formula, symmetry, case, theory, remark, result
normal spinel magnesium aluminate, -, Ag incorporated on the Mg sublattice, HSE06, -, "nearest-neighbour Ag–O distance, charge state -1 2.12 Å; distance of the Ag atom from the lattice site, charge -1 0.00 Å"
fluorite ceria, -, interstitial Ag atom, HSE06, this charge state isn't settled, "nearest-neighbour Ag–O distance, charge state +3 2.02 Å; nearest-neighbour Ag–O distance, charge state +2 2.16 Å; nearest-neighbour Ag–O distance, charge state +1 2.41 Å; nearest-neighbour Ag–O distance, charge state 0 2.41 Å; nearest-neighbour Ag–O distance, charge state -1 2.43 Å"
ferroelectric LiNbO3, R3c, interstitial Ag, DD-RSH-CAM, -, "nearest-neighbour Ag–O distance, charge state +5 1.96 Å; nearest-neighbour Ag–O distance, charge state +4 1.97 Å"